Ba2AuSb(110) surface (space group #225) (film thickness 14.3 Å) was studied in TASK, where its ionisation energy equals 2.84 eV.